Calculated properties

With rev-vdW-DF2 with HSE06 band edges, we obtain for Sb on P's site in InAl3P4 [P-43m] (an ordered alloy, with the pure elements as reservoirs) (remark: not checked against measurements) a formation energy ΔEf with the Fermi level at the center of the bandgap of 1.31 eV and a q minimizing the formation energy E_f(q) at EF = Eg/2 above the VBM of 0.00 e.
With rev-vdW-DF2 with HSE06 band edges, we obtain for gadolinium on the lithium site in rhombohedral lithium metaniobate [R3c] (chemical potentials referenced to the elemental phases) (remark: the guest's 4f shell is frozen; not checked against measurements) a formation energy ΔEf with the Fermi level at the center of the bandgap of -4.06 eV and a q minimizing the formation energy E_f(q) at EF = Eg/2 above the VBM of 2 e.
Calculations on tin on the bismuth site in rhombohedral dibismuth triselenide (chemical potentials referenced to the elemental phases) with r²SCAN+rVV10 with HSE06 band edges (remark: not checked against measurements) yield a formation energy ΔEf with the Fermi level at the center of the bandgap of 0.24 eV and a q minimizing the formation energy E_f(q) at EF = Eg/2 above the VBM of 1 e.
Calculations on copper at an interstitial site in cubic lanthanum sesquioxide [Ia-3] (chemical potentials referenced to the elemental phases) with r²SCAN with HSE06 band edges (remark: a lower state may be missing; not checked against measurements) yield a formation energy ΔEf with the Fermi level at the center of the bandgap of 1.38 eV and a q minimizing the formation energy E_f(q) at EF = Eg/2 above the VBM of 1 e.
Calculations on lithium on the gallium site in AlGaSb2 [P-4m2] (ordered alloy, chemical potentials referenced to the elemental phases) with rev-vdW-DF2 with HSE06 band edges (remark: not checked against measurements) yield a formation energy ΔEf with the Fermi level at the center of the bandgap of 0.42 eV and a q minimizing the formation energy E_f(q) at EF = Eg/2 above the VBM of -2 e.
With r²SCAN+rVV10 with HSE06 band edges, we obtain for silicon on the aluminum site in Al2AsSb [P-4m2] (ordered alloy, chemical potentials referenced to the elemental phases) (remark: not checked against measurements) a formation energy ΔEf with the Fermi level at the center of the bandgap of 1.17 eV and a q minimizing the formation energy E_f(q) at EF = Eg/2 above the VBM of 1 e.
Calculations on barium on the antimony site in stibnite diantimony trisulfide [Pnma] (4c site, 6 sulfur neighbours, average distance 2.84 Å, chemical potentials fixed at the pure-element values) with HSE06 (remark: not checked against measurements) yield a formation energy ΔEf with the Fermi level at the center of the bandgap of -3.93 eV, a q minimizing the formation energy E_f(q) at EF = Eg/2 above the VBM of -1 e, an E_form at the VBM (q = +1) of -3.99 eV and an E_form at the VBM (q = -1) of -3.02 eV.
Calculations on erbium on the zinc site in S3SeZn4 [P-43m] (ordered alloy, chemical potentials referenced to the elemental phases) with HSE06 (remark: the guest's 4f shell is frozen; not checked against measurements) yield a formation energy ΔEf with the Fermi level at the center of the bandgap of -1.71 eV, a q minimizing the formation energy E_f(q) at EF = Eg/2 above the VBM of 1 e and an E_form at the VBM (q = +1) of -3.23 eV.
With r²SCAN+rVV10 with HSE06 band edges, we obtain for rhodium on the bismuth site in rhombohedral dibismuth tritelluride (chemical potentials referenced to the elemental phases) (remark: not checked against measurements) a formation energy ΔEf with the Fermi level at the center of the bandgap of 0.46 eV and a q minimizing the formation energy E_f(q) at EF = Eg/2 above the VBM of 0.00 e.
Calculations on bromine on the phosphorus site in zinc blende aluminum monophosphide [F-43m] (chemical potentials referenced to the elemental phases) with HSE06 (remark: not checked against measurements) yield a formation energy ΔEf with the Fermi level at the center of the bandgap of 1.13 eV, a q minimizing the formation energy E_f(q) at EF = Eg/2 above the VBM of 2 e, an E_form at the VBM (q = +2) of -1.16 eV, an E_form at the VBM (q = +1) of 0.67 eV and an E_form at the VBM (q = 0) of 2.85 eV.
With r²SCAN with HSE06 band edges, we obtain for phosphorus on the antimony site in Al8As7Sb [F-43m] (ordered alloy, chemical potentials referenced to the elemental phases) (remark: not checked against measurements) a formation energy ΔEf with the Fermi level at the center of the bandgap of -1.31 eV and a q minimizing the formation energy E_f(q) at EF = Eg/2 above the VBM of 0.00 e.
Calculations on silver at an interstitial site in rutile germanium(IV) oxide [P4_2/mnm] (chemical potentials referenced to the elemental phases) with rev-vdW-DF2 with HSE06 band edges (remark: a lower state may be missing; not checked against measurements) yield a formation energy ΔEf with the Fermi level at the center of the bandgap of 6.46 eV and a q minimizing the formation energy E_f(q) at EF = Eg/2 above the VBM of 1 e.
With r²SCAN+rVV10 with HSE06 band edges, we obtain for potassium at an interstitial site in CdI2-type hafnium(IV) sulfide (chemical potentials referenced to the elemental phases) (remark: a lower state may be missing; not converged with the cell's size; not checked against measurements) a formation energy ΔEf with the Fermi level at the center of the bandgap of -1.09 eV and a q minimizing the formation energy E_f(q) at EF = Eg/2 above the VBM of 1 e.
Calculations on cerium on the lithium site in ferroelectric lithium metatantalate [R3c] (chemical potentials referenced to the elemental phases) with HSE06 (remark: a hybrid suits this metal reservoir poorly; not checked against measurements) yield a formation energy ΔEf with the Fermi level at the center of the bandgap of -4.54 eV, a q minimizing the formation energy E_f(q) at EF = Eg/2 above the VBM of 3 e, an E_form at the VBM (q = +3) of -12.68 eV, an E_form at the VBM (q = +2) of -9.80 eV and an E_form at the VBM (q = +1) of -4.75 eV.
With rev-vdW-DF2 with HSE06 band edges, we obtain for platinum on the cadmium site in CdMg3Te4 [P-43m] (ordered alloy, chemical potentials referenced to the elemental phases) (remark: not checked against measurements) a formation energy ΔEf with the Fermi level at the center of the bandgap of 2.44 eV and a q minimizing the formation energy E_f(q) at EF = Eg/2 above the VBM of 0.00 e.
With rev-vdW-DF2 with HSE06 band edges, we obtain for Se on N's site in ScAl7N8 [Cm] (an ordered alloy, on the 2a site with 4 Al neighbours at a mean 1.94 Å, with the pure elements as reservoirs) (remark: not converged with the cell's size; not checked against measurements) a formation energy ΔEf with the Fermi level at the center of the bandgap of 2.64 eV and a q minimizing the formation energy E_f(q) at EF = Eg/2 above the VBM of 1 e.
Calculations on gold at an interstitial site in AlGa3P4 [P-43m] (ordered alloy, chemical potentials referenced to the elemental phases) with HSE06 (remark: a lower state may be missing; not checked against measurements) yield a formation energy ΔEf with the Fermi level at the center of the bandgap of 2.99 eV, a q minimizing the formation energy E_f(q) at EF = Eg/2 above the VBM of 1 e, an E_form at the VBM (q = +1) of 1.84 eV and an E_form at the VBM (q = -1) of 4.99 eV.
With r²SCAN with HSE06 band edges, we obtain for vanadium on the aluminum site in AlInP2 [P-4m2] (chemical potentials referenced to the elemental phases) (remark: not checked against measurements) a formation energy ΔEf with the Fermi level at the center of the bandgap of 1.02 eV and a q minimizing the formation energy E_f(q) at EF = Eg/2 above the VBM of 0.00 e.
Calculations on platinum at an interstitial site in alpha-gallium sesquioxide [R-3c] (chemical potentials referenced to the elemental phases) with r²SCAN with HSE06 band edges (remark: a lower state may be missing; an unsure finite-size correction; the guest may have taken a host atom's site; not checked against measurements) yield a formation energy ΔEf with the Fermi level at the center of the bandgap of 5.00 eV and a q minimizing the formation energy E_f(q) at EF = Eg/2 above the VBM of 4 e.
With r²SCAN with HSE06 band edges, we obtain for lithium at an interstitial site in MgSe8Zn7 [F-43m] (ordered alloy, chemical potentials referenced to the elemental phases) (remark: a lower state may be missing; not checked against measurements) a formation energy ΔEf with the Fermi level at the center of the bandgap of -1.17 eV and a q minimizing the formation energy E_f(q) at EF = Eg/2 above the VBM of 1 e.
Calculations on iridium on the lead site in rock salt lead monosulfide (chemical potentials referenced to the elemental phases) with rev-vdW-DF2 with HSE06 band edges (remark: not checked against measurements) yield a formation energy ΔEf with the Fermi level at the center of the bandgap of 2.33 eV and a q minimizing the formation energy E_f(q) at EF = Eg/2 above the VBM of 1 e.
Calculations on chromium on the aluminum site in Al7BN8 [Cm] (ordered alloy, 4b site with 4 N nearest neighbors at an average distance of 1.90 Å, chemical potentials set to those of the pure elements) with rev-vdW-DF2 with HSE06 band edges (remark: not checked against measurements) yield a formation energy ΔEf with the Fermi level at the center of the bandgap of 2.92 eV and a q minimizing the formation energy E_f(q) at EF = Eg/2 above the VBM of 1 e.
With r²SCAN with HSE06 band edges, we obtain for Cu on Hf's site in HfZrO4 [Cmmm] (with the pure elements as reservoirs) (remark: not checked against measurements) a formation energy ΔEf with the Fermi level at the center of the bandgap of 9.45 eV and a q minimizing the formation energy E_f(q) at EF = Eg/2 above the VBM of -2 e.
Calculations on iridium on the strontium site in Aurivillius-phase strontium bismuth tantalum oxide [Cmc2_1] (chemical potentials referenced to the elemental phases) with rev-vdW-DF2 with HSE06 band edges (remark: not checked against measurements) yield a formation energy ΔEf with the Fermi level at the center of the bandgap of 8.57 eV and a q minimizing the formation energy E_f(q) at EF = Eg/2 above the VBM of 1 e.
With HSE06, we obtain for interstitial Na in PbZrO3 [Pbam] (with the pure elements as reservoirs) (remark: a lower state may be missing; not checked against measurements) a formation energy ΔEf with the Fermi level at the center of the bandgap of 0.18 eV, a q minimizing the formation energy E_f(q) at EF = Eg/2 above the VBM of 1 e and an E_form at the VBM (q = +1) of -1.78 eV.
Calculations on copper at an interstitial site in MgSe4Zn3 [P-43m] (ordered alloy, chemical potentials referenced to the elemental phases) with r²SCAN with HSE06 band edges (remark: a lower state may be missing; not checked against measurements) yield a formation energy ΔEf with the Fermi level at the center of the bandgap of 1.14 eV and a q minimizing the formation energy E_f(q) at EF = Eg/2 above the VBM of 1 e.
With rev-vdW-DF2 with HSE06 band edges, we obtain for carbon on the aluminum site in Al3GaP4 [P-43m] (ordered alloy, chemical potentials referenced to the elemental phases) (remark: not checked against measurements) a formation energy ΔEf with the Fermi level at the center of the bandgap of 4.45 eV and a q minimizing the formation energy E_f(q) at EF = Eg/2 above the VBM of 1 e.
Calculations on tellurium on the arsenic site in luzonite AlAs4Ga3 [P-43m] (ordered alloy, chemical potentials referenced to the elemental phases) with HSE06 (remark: not checked against measurements) yield a formation energy ΔEf with the Fermi level at the center of the bandgap of 0.43 eV, a q minimizing the formation energy E_f(q) at EF = Eg/2 above the VBM of 1 e and an E_form at the VBM (q = +1) of -0.40 eV.
With HSE06, we obtain for vanadium on the silicon site in zinc blende GeSi (chemical potentials referenced to the elemental phases) (remark: a hybrid suits this metal reservoir poorly; not checked against measurements) a formation energy ΔEf with the Fermi level at the center of the bandgap of 1.41 eV, a q minimizing the formation energy E_f(q) at EF = Eg/2 above the VBM of -1 e and an E_form at the VBM (q = -1) of 1.96 eV.
With rev-vdW-DF2 with HSE06 band edges, we obtain for manganese at an interstitial site in magnesium aluminium oxide spinel (chemical potentials referenced to the elemental phases) (remark: a lower state may be missing; not checked against measurements) a formation energy ΔEf with the Fermi level at the center of the bandgap of 4.46 eV and a q minimizing the formation energy E_f(q) at EF = Eg/2 above the VBM of 2 e.
With rev-vdW-DF2 with HSE06 band edges, we obtain for cadmium on the barium site in rhombohedral barium metatitanate (chemical potentials referenced to the elemental phases) (remark: not checked against measurements) a formation energy ΔEf with the Fermi level at the center of the bandgap of 5.47 eV and a q minimizing the formation energy E_f(q) at EF = Eg/2 above the VBM of 0.00 e.
With r²SCAN+rVV10 with HSE06 band edges, we obtain for Ce on Mo's site in 3R-MoS2 [R3m] (with the pure elements as reservoirs) (remark: not checked against measurements) a formation energy ΔEf with the Fermi level at the center of the bandgap of 0.32 eV and a q minimizing the formation energy E_f(q) at EF = Eg/2 above the VBM of -2 e.